We ran DFT-PBEsol on cubic intermetallic AlIn3 [Pm-3m, #221] (remark: doubtful: the cell and its end members may not have kept one structure) and found that its energy of mixing from Al and In in the Fm-3m structure is 107.6 meV/atom. We ran DFT-PBEsol on tetragonal intermetallic AlIn [P4/mmm, #123] (remark: doubtful: it includes the strain energy of another functional's geometry) and found that its energy of mixing from Al and In in the Fm-3m structure is 157.4 meV/atom.